First-principles data

When the C (0001) (P6$_3$/mmc)/MgV$_2$O$_6$ (001) (C2/m) interface is calculated with r2SCAN+rVV10 with HSE06 band edges (remark: this method failed a lab check: a barrier's change between two metals on one substrate), the Schottky barrier height for electrons is 0.661 eV and the Schottky barrier height for holes is 3.32 eV.
We ran r2SCAN+rVV10 on ZnPtF$_6$ (01$\bar{1}$2) (R$\bar{3}$) grown on Al$_2$O$_3$ (0001) (R$\bar{3}$c) and found that its work of separation is 0.772 J m⁻², its shortest film–substrate distance is 1.72 Å and its interface dipole barrier is 1.36 eV.